DFT results

Task: estimate the optB88-vdW result for Cs2CoNiCl6 [P-3m1, no. 164].
Answer: maximum spin magnetic moment on a single atom 2.490 μB

Task: estimate the HSE06@PBE result for a two-dimensional structure of Sn3ZnO4 [Amm2, no. 38] (2-layer-thick film) (remark: doubtful).
Answer: VBM depth below vacuum 5.4 eV

Task: estimate the PBE+D3(BJ) result for antimony on the tantalum site in TaSnSe4 [P-3m1, no. 164] (1-in-4 replacement).
Answer: near-Fermi-level density of states (DOS, window half-width ≈ 0.4 eV) 0.222 states/eV per atom

Q: What does PBEsol give for luzonite AlGa3As4 [P-43m]?
A: The calculated bandgap energy is 0.7 eV.
When Ga0.75Al0.25As (alloy, F-43m) is measured, the band gap is 1.81 eV (film, 300 K, direct, reflectivity).

Q: What does PBEsol give for a (110)-oriented LiRuIn2 surface [Fm-3m, no. 225] (4.5 Å slab)?
A: The near-Fermi-level density of states (DOS, window half-width ≈ 0.2 eV) is 0.615 states/eV per atom.

Task: estimate the PBE result for a (11-20)-oriented ordered Ga0.5Al0.5P surface [R3m, no. 160] (3.9 Å slab).
Answer: mean distance to the closest neighbouring atom 2.302 Å, film thickness measured between the outermost atomic centers 2.334 Å and min. internuclear distance 2.301 Å

Task: estimate the PBE+D3(BJ) result for a (11-20)-oriented ordered CdS0.5Se0.5 surface [P3m1, no. 156] (8.4 Å slab) (remark: doubtful: it includes the strain energy of another functional's geometry).
Answer: surface energy γ 0.4 J/m²

Q: What does PBEsol give for ordered Zr0.5Ti0.5Cu [Cm, no. 8]?
A: The a is 6.194 Å, the lattice constant b is 8.184 Å, the lattice parameter c is 4.958 Å and the lattice parameter β (conventional cell) is 99.58 deg.

Task: estimate the HSE06 result for ordered Sn0.125Si0.875C [P3m1, no. 156].
Answer: calculated widest band gap in the vicinity of the Fermi level 1.724 eV and calculated energy separation between the highest filled and lowest empty states 1.724 eV

Task: estimate the r²SCAN result for a (111)-oriented film of Fe3Pt (t ≈ 9 Å, outermost Fe atoms replaced with Os).
Answer: work function Φ 5.6 eV

Q: What does SCAN give for a (11-20)-oriented Ga2AlAsSb2 surface [P3m1, no. 156] (4.2 Å slab) (remark: doubtful: it includes the strain energy of another functional's geometry)?
A: The surface energy γ is 0.5 J/m².

Q: What does PBE give for the neutral sulfur vacancy in copper disulphide (CuS2) [Pa-3, no. 205] (cell size N_atoms = 24)?
A: The largest displacement of a host atom is 0.142 Å.